Simulation summary

With r2SCAN, we obtain for TiNbMg [No. 44] a phonon-limited resistivity at 300 K of 29.6 μΩ cm.
Calculations on α-BiFeO₃ (under biaxial strain of -3% in the (0001) plane) with r2SCAN yield a net magnetic moment of 0.00 μB/atom. Experiment gives BiFeO3 (perovskite) a saturation moment per atom of 0.01 μB (in a saturating field, 5 K, weak ferromagnetism of canted antiferromagnet, epitaxial film, SQUID magnetometry).